| Compound | System | Functional | Remark | Log10 of the rate constant of crossing the barrier in s⁻¹ (from the adsorbed state, 300 °C) | Log10 of the rate constant of crossing the barrier in s⁻¹ (from the adsorbed state, 400 °C) |
|---|---|---|---|---|---|
| low-cristobalite SiO<sub>2</sub>(101) carrying 4.9 single (Q³) SiOH groups per 100 Å² | reaction O-SiHMe2* + NH3 → O-SiMe2(NH2)* + H2 (co-reactant's ligand exchange; following O-H* + SiH2Me2 → O-SiHMe2* + H2; the grafted Si is bonded to one O of the surface), 1.63 nm² surface cell | transition-state theory on r2SCAN+rVV10 | this method missed its lab check on barriers | -0.9 | 0.8 |